Calculated properties

When KNaIn2Br4 [P2/m] is calculated with r2SCAN+rVV10 shifted to the HSE06 gap, the threshold energy for direct absorption of 1 per micrometer is 3.34 eV, the calculated absorption onset relative to the band gap is 0.34 eV, the threshold energy for direct absorption of 10 per micrometer is 3.87 eV, the α at 589 nm (direct transitions only) is 0.00 per μm and the η_max of an ideal 0.5 μm thick solar cell (direct transitions only) is 2.2 %. We ran r2SCAN+rVV10 shifted to the HSE06 gap on TlTiSbO4 [P21/m] and found that its threshold energy for direct absorption of 1 per micrometer is 4.23 eV, its calculated absorption onset relative to the band gap is 0.08 eV, its threshold energy for direct absorption of 10 per micrometer is 4.33 eV, its α at 589 nm (direct transitions only) is 0.00 per μm and its η_max of an ideal 0.5 μm thick solar cell (direct transitions only) is 0.0 %. When InHf3F15 [R-3c] is calculated with r2SCAN shifted to the HSE06 gap, the threshold energy for direct absorption of 1 per micrometer is 8.72 eV, the calculated absorption onset relative to the band gap is 0.16 eV, the threshold energy for direct absorption of 10 per micrometer is 8.86 eV, the α at 589 nm (direct transitions only) is 0.00 per μm and the η_max of an ideal 0.5 μm thick solar cell (direct transitions only) is 0.0 %. When C8H12N2O2 [P21/c] is calculated with r2SCAN+rVV10 shifted to the HSE06 gap, the threshold energy for direct absorption of 1 per micrometer is 3.50 eV, the calculated absorption onset relative to the band gap is 0.10 eV, the threshold energy for direct absorption of 10 per micrometer is 3.50 eV, the α at 589 nm (direct transitions only) is 0.00 per μm and the η_max of an ideal 0.5 μm thick solar cell (direct transitions only) is 1.2 %. We ran r2SCAN+rVV10 shifted to the HSE06 gap on RbTlHgCl4 [P21/m] and found that its threshold energy for direct absorption of 1 per micrometer is 4.23 eV, its calculated absorption onset relative to the band gap is 0.26 eV, its threshold energy for direct absorption of 10 per micrometer is 4.42 eV, its α at 589 nm (direct transitions only) is 0.00 per μm and its η_max of an ideal 0.5 μm thick solar cell (direct transitions only) is 0.0 %. We ran r2SCAN+rVV10 shifted to the HSE06 gap on Na3CuSe2 [R-3c] and found that its threshold energy for direct absorption of 1 per micrometer is 3.92 eV, its calculated absorption onset relative to the band gap is 1.03 eV, its threshold energy for direct absorption of 10 per micrometer is 4.23 eV, its α at 589 nm (direct transitions only) is 0.00 per μm and its η_max of an ideal 0.5 μm thick solar cell (direct transitions only) is 0.2 %. We ran r2SCAN shifted to the HSE06 gap on Rb2CaSi4O10 [P-1] and found that its threshold energy for direct absorption of 1 per micrometer is 6.55 eV, its calculated absorption onset relative to the band gap is 0.50 eV, its threshold energy for direct absorption of 10 per micrometer is 8.19 eV, its α at 589 nm (direct transitions only) is 0.00 per μm and its η_max of an ideal 0.5 μm thick solar cell (direct transitions only) is 0.0 %. When K2TiOSe2 [C2/m] is calculated with r2SCAN+rVV10 shifted to the HSE06 gap, the threshold energy for direct absorption of 1 per micrometer is 3.09 eV, the calculated absorption onset relative to the band gap is 0.09 eV, the threshold energy for direct absorption of 10 per micrometer is 3.34 eV, the α at 589 nm (direct transitions only) is 0.00 per μm and the η_max of an ideal 0.5 μm thick solar cell (direct transitions only) is 3.5 %. When AgSn2(PO4)3 [R-3] is calculated with r2SCAN shifted to the HSE06 gap, the threshold energy for direct absorption of 1 per micrometer is 5.66 eV, the calculated absorption onset relative to the band gap is 1.12 eV, the threshold energy for direct absorption of 10 per micrometer is 7.22 eV, the α at 589 nm (direct transitions only) is 0.00 per μm and the η_max of an ideal 0.5 μm thick solar cell (direct transitions only) is 0.0 %. We ran r2SCAN+rVV10 shifted to the HSE06 gap on C4H4BrKN2O3 [P21/c] and found that its threshold energy for direct absorption of 1 per micrometer is 4.53 eV, its calculated absorption onset relative to the band gap is 0.04 eV, its threshold energy for direct absorption of 10 per micrometer is 5.05 eV, its α at 589 nm (direct transitions only) is 0.00 per μm and its η_max of an ideal 0.5 μm thick solar cell (direct transitions only) is 0.0 %. We ran r2SCAN shifted to the HSE06 gap on AgTaO3 [Pnma] and found that its threshold energy for direct absorption of 1 per micrometer is 3.40 eV, its calculated absorption onset relative to the band gap is 0.01 eV, its threshold energy for direct absorption of 10 per micrometer is 3.71 eV, its α at 589 nm (direct transitions only) is 0.00 per μm and its η_max of an ideal 0.5 μm thick solar cell (direct transitions only) is 1.7 %. We ran r2SCAN shifted to the HSE06 gap on NaCuF4 [P21/c] and found that its threshold energy for direct absorption of 1 per micrometer is 3.81 eV, its calculated absorption onset relative to the band gap is 0.10 eV, its threshold energy for direct absorption of 10 per micrometer is 3.88 eV, its α at 589 nm (direct transitions only) is 0.00 per μm and its η_max of an ideal 0.5 μm thick solar cell (direct transitions only) is 0.2 %. We ran r2SCAN shifted to the HSE06 gap on La2WO6 [Pbca] and found that its threshold energy for direct absorption of 1 per micrometer is 4.57 eV, its calculated absorption onset relative to the band gap is 0.18 eV, its threshold energy for direct absorption of 10 per micrometer is 5.11 eV, its α at 589 nm (direct transitions only) is 0.00 per μm and its η_max of an ideal 0.5 μm thick solar cell (direct transitions only) is 0.0 %. We ran r2SCAN shifted to the HSE06 gap on Hf(P2S6)2 [I41/a] and found that its threshold energy for direct absorption of 1 per micrometer is 2.94 eV, its calculated absorption onset relative to the band gap is 0.07 eV, its threshold energy for direct absorption of 10 per micrometer is 3.37 eV, its α at 589 nm (direct transitions only) is 0.00 per μm and its η_max of an ideal 0.5 μm thick solar cell (direct transitions only) is 4.8 %. When C26H22MnN12 [P-1] is calculated with r2SCAN+rVV10 shifted to the HSE06 gap, the threshold energy for direct absorption of 1 per micrometer is 3.31 eV, the calculated absorption onset relative to the band gap is 0.14 eV, the threshold energy for direct absorption of 10 per micrometer is 5.12 eV, the α at 589 nm (direct transitions only) is 0.00 per μm and the η_max of an ideal 0.5 μm thick solar cell (direct transitions only) is 1.4 %. When C10H14Br2ClN [P-1] is calculated with r2SCAN+rVV10 shifted to the HSE06 gap, the threshold energy for direct absorption of 1 per micrometer is 4.86 eV, the calculated absorption onset relative to the band gap is 0.17 eV, the threshold energy for direct absorption of 10 per micrometer is 4.89 eV, the α at 589 nm (direct transitions only) is 0.00 per μm and the η_max of an ideal 0.5 μm thick solar cell (direct transitions only) is 0.0 %.